1. Ca<sub>5</sub>Ge<sub>3</sub>O<sub>11</sub> (P-1, no. 2): r2SCAN meta-GGA rms displacement along one axis at 298 K (Ca) 0.091 Å, rms displacement along one axis at 298 K (Ge) 0.074 Å, rms displacement along one axis at 298 K (O) 0.099 Å
2. BCa<sub>3</sub>O<sub>3</sub>Sb (P6<sub>3</sub>/mmc, no. 194): r2SCAN meta-GGA rms displacement at 298 K (Ca, c) 0.087 Å, rms displacement at 298 K (Ca, perpendicular to c) 0.092 Å, rms displacement at 298 K (Sb, c) 0.078 Å, rms displacement at 298 K (Sb, perpendicular to c) 0.092 Å, rms displacement at 298 K (B, c) 0.088 Å, rms displacement at 298 K (B, perpendicular to c) 0.070 Å
3. mercuric molybdate (C2/c, no. 15), at 300 K: r2SCAN meta-GGA lattice thermal conductivity within one 100 nm grain (a) 3.3 W/(m K), lattice thermal conductivity within one 100 nm grain (b) 1.2 W/(m K), lattice thermal conductivity within one 100 nm grain (c) 2.8 W/(m K)
4. Zn4TeSe3 (P-43m): r2SCAN+rVV10 vibrational free energy (50 K) 27 meV/atom, vibrational free energy (100 K) 22 meV/atom, vibrational free energy (200 K) -1 meV/atom, vibrational free energy (298 K) -34 meV/atom, vibrational free energy (600 K) -180 meV/atom, vibrational free energy (1000 K) -433 meV/atom
5. TeSe2 (C2), at 600 K: r2SCAN+rVV10 lattice thermal conductivity (a) 0.54 W/(m K), lattice thermal conductivity (b) 0.76 W/(m K), lattice thermal conductivity (c) 1.8 W/(m K)
6. Y2Ir2Cu (Immm): r2SCAN meta-GGA electron phonon coupling lambda 0.47, three lowest branches share of lambda 40 %, superconducting temperature 0.62 K, superconducting temperature anisotropic 0.93 K, superconducting temperature by McMillan's formula 0.70 K, superconducting temperature by Allen and Dynes formula 0.71 K
7. tungsten(IV) telluride (Pmn2<sub>1</sub>, no. 31), at 600 K: r2SCAN+rVV10 median speed (heat carriers along the best direction) 1.9 km/s, median lifetime (heat carriers along the best direction) 10 ps
8. potassium ethanedioate (Pbam, no. 55): r2SCAN meta-GGA strongest Raman line 78 cm-1, strongest Raman line percent of area 48, strongest Raman line efficiency 140 ×10⁻⁹ per cm per sr, total Raman efficiency 290 ×10⁻⁹ per cm per sr, mean electronic permittivity 2.33
9. stannite-type CZSiS: r2SCAN meta-GGA electronic permittivity 6.76, ionic permittivity 2.31, refractive index 2.60, birefringence 0.080, reflectance below the gap 0.198, electronic polarisability 22.5 Å³ per formula unit
10. As<sub>2</sub>FeO (Pmc2<sub>1</sub>, no. 26): r2SCAN+rVV10 and PBEsol+U highest polar longitudinal frequency 562 cm-1
11. AuCu<sub>2</sub>S<sub>4</sub>Sb (I-42m, no. 121), valence-band holes: r2SCAN + spin-orbit coupling (remark: The undoped crystal's own electrons and holes change the coefficient by 10 μV/K or more up to 10²⁰ per cm³ at 300 K, up to 10²⁰ at 600 K and up to 10²¹ at 900 K, and the second set's often at heavier doping and lower temperature too. Those values hang on the overlap, and on giving electrons and holes the same relaxation time. r2SCAN can close a real gap. HSE06 gives these bands a gap of 0.34 eV) Seebeck coefficient at 900 K (doping 1e+18 per cm³) 24 μV/K, Seebeck coefficient at 900 K (doping 1e+19 per cm³) 28 μV/K, Seebeck coefficient at 900 K (doping 1e+20 per cm³) 58 μV/K, Seebeck coefficient at 900 K (doping 1e+21 per cm³) 135 μV/K
12. GeRhTa (Pnma, no. 62), n-type carriers: HSE06 + spin-orbit coupling highest power factor over relaxation time (300 K) 1.5 ×10¹⁰ W/(m K² s), highest power factor over relaxation time (600 K) 3.0 ×10¹⁰ W/(m K² s), highest power factor over relaxation time (900 K) 2.9 ×10¹⁰ W/(m K² s)